With GGA-PBEsol, we obtain for tetragonal HfRuTi<sub>4</sub> in P4/mmm a theoretical energy band gap of 0.00 eV.